First-principles data

We ran r2SCAN+U on BaMo2O2(P2O7)2 (P21/c, No. 14) and found that its RMS atomic displacement (Ba, a axis, 298 K) is 0.088 angstrom, its rms displacement of Ba along the b axis at 298 K is 0.196 angstrom, its rms vibrational amplitude of barium in the c direction at 298 K is 0.109 angstrom, its RMS atomic displacement (Mo, a axis, 298 K) is 0.067 angstrom, its rms displacement of Mo along the b axis at 298 K is 0.067 angstrom and its rms vibrational amplitude of molybdenum in the c direction at 298 K is 0.082 angstrom.